{"formula": "hexagonal NpCl3 (neptunium trichloride)", "sg": "P63/m", "case": "(0001)-oriented surface, slab thickness = 6.3 Å", "xc": "GGA-PBEsol", "remark": "doubtful", "work function [eV]": 4.17}
{"formula": "(101)-oriented tetragonal TaPt surface", "sg": "P4/mmm", "case": "slab thickness = 9.2 Å", "xc": "r2SCAN meta-GGA", "work function [eV]": 4.88}
{"formula": "Pt5In", "case": "(010) slab, approximately 8 Å thick, {110} in cubic notation, with gold replacing the outermost platinum", "xc": "GGA-PBEsol", "work function [eV]": 5.14}
{"formula": "HfTa2Nb2", "case": "(0001) film, about 10 Å thick (on the ordered crystal's own axes), with V for the outermost Ta", "xc": "r2SCAN meta-GGA", "work function [eV]": 4.06}
{"formula": "Ta5W4Zn", "case": "(101) slab, approximately 13 Å thick, {510} in cubic notation, with hafnium replacing the outermost tantalum", "xc": "HISS", "work function [eV]": 3.82}
{"formula": "(10-10)-oriented trigonal ordered Ba0.5Sr0.5 surface", "sg": "P-3m1", "case": "slab thickness = 3.7 Å", "xc": "DFT-LDA", "work function [eV]": 2.47}
{"formula": "Zr3S2Se4", "case": "Bi substituting for Se (site 1 of 2) in a sheet, 1 in 12", "xc": "DFT-LDA", "remark": "doubtful", "work function [eV]": 5.53}
{"formula": "(001)-oriented orthorhombic Ba2SnBi2 surface", "sg": "Immm", "case": "slab thickness = 10.2 Å", "xc": "HISS", "work function [eV]": 1.45}
{"formula": "Nb8Ru", "case": "(101) film, about 9 Å thick ({310} on the underlying cubic axes), with Ta for the outermost Nb", "xc": "HSEsol", "remark": "doubtful: this k-mesh is coarse for a metal", "work function [eV]": 3.85}
{"formula": "(11-20)-oriented hexagonal MgTi5 surface", "sg": "P-6m2", "case": "slab thickness = 5.8 Å", "xc": "HSE06 hybrid DFT", "work function [eV]": 3.39}
{"formula": "(010)-oriented orthorhombic Co2PtNi3 surface", "sg": "Amm2", "case": "slab thickness = 3.9 Å", "xc": "HSEsol", "remark": "doubtful: the run may have ended in a false, metastable or unconverged electronic or spin state", "work function [eV]": 4.54}
{"formula": "(11-20)-oriented hexagonal ZrCuSn surface", "sg": "P63mc", "case": "slab thickness = 8.8 Å", "xc": "SOGGA", "work function [eV]": 4.22}
{"formula": "(100)-oriented monoclinic HfSnSe2Te2 surface", "sg": "C2/m", "case": "slab thickness = 18.6 Å", "xc": "HSE06 hybrid DFT", "work function [eV]": 5.42}
{"formula": "AuCoS2", "sg": "R-3m", "case": "(10-10) surface, 4.8 Å film", "xc": "HSE06 hybrid DFT", "remark": "doubtful", "work function [eV]": 5.70}
{"formula": "(001)-oriented monoclinic AgCuO2 surface", "sg": "P21/c", "case": "slab thickness = 7.2 Å", "xc": "r2SCAN meta-GGA", "work function [eV]": 5.51}
{"formula": "(110)-oriented orthorhombic MgHf3N surface", "sg": "Cmcm", "case": "slab thickness = 6.3 Å", "xc": "GGA-PBEsol", "work function [eV]": 3.43}